DFT results

r²SCAN run on Zr8C3O2 (space group C2/m), (10-1) surface finished: workfunction = 3.71 eV
r²SCAN run on orthorhombic CaBi2(150) surface (space group Cmcm, no. 63) finished: workfunction = 3.63 eV
GGA-PBEsol run on tetragonal SrZnBi2(101) surface (space group I4/mmm, no. 139) finished: workfunction = 3.77 eV
r²SCAN run on orthorhombic TaWB(111) surface (space group Cmcm, no. 63) finished: workfunction = 4.76 eV
r²SCAN run on trigonal Zr6CN2(0001) surface (space group P-31m, no. 162) finished: workfunction = 4.02 eV
r²SCAN run on orthorhombic Ni4GaGe3(120) surface (space group Pmc2_1, no. 26), spin-paired calculation finished: workfunction = 4.68 eV
r²SCAN run on orthorhombic La2Cu2Sn(041) surface (space group Cmmm, no. 65) finished: workfunction = 2.82 eV
r2SCAN+rVV10 run on tetragonal Ta2MnB2(201) surface (space group P4/mbm, no. 127) finished: workfunction = 4.59 eV
r²SCAN run on monoclinic Sc5As2(111) surface (space group C2/c, no. 15) finished: workfunction = 3.09 eV
r2SCAN+rVV10 run on orthorhombic Hg3In4S(201) surface (space group Cmmm, no. 65) finished: workfunction = 3.96 eV
r²SCAN run on Fe13Ge2 (space group P-1), (110) surface finished: workfunction = 4.08 eV
r²SCAN run on MnPd4 (space group I4/m), (310) surface finished: workfunction = 4.76 eV
r2SCAN+rVV10 run on BaRhPb (space group Pnma), (201) surface finished: workfunction = 2.88 eV
r²SCAN run on Ni2MnGa (space group I4/mmm), (213) surface finished: workfunction = 4.38 eV
r²SCAN run on orthorhombic ZrIr(111) surface (space group Cmcm, no. 63) finished: workfunction = 3.86 eV
r2SCAN+rVV10 run on Ca7Sb3O2 (space group Cmmm), (010) surface finished: workfunction = 2.10 eV
r²SCAN run on Hf2Ga (space group I4/mcm), (211) surface finished: workfunction = 4.21 eV
r2SCAN+rVV10 run on triclinic Na13Cd2(001) surface (space group P-1, no. 2) finished: workfunction = 2.77 eV
r²SCAN run on trigonal Sr9Pb3N2(0001) surface (space group P-3m1, no. 164) finished: workfunction = 3.33 eV
r²SCAN run on BaRhSn4 (space group Cmcm), (112) surface finished: workfunction = 3.62 eV
r²SCAN run on tetragonal Ta2Ge(101) surface (space group I4/mcm, no. 140) finished: workfunction = 4.06 eV
r²SCAN run on Nb2Rh5 (space group Cmmm), (171) surface finished: workfunction = 4.94 eV
r²SCAN run on tetragonal La5AlTe4(001) surface (space group I4/m, no. 87) finished: workfunction = 2.97 eV
r²SCAN run on tetragonal Zr5Si3(112) surface (space group I4/mcm, no. 140) finished: workfunction = 3.81 eV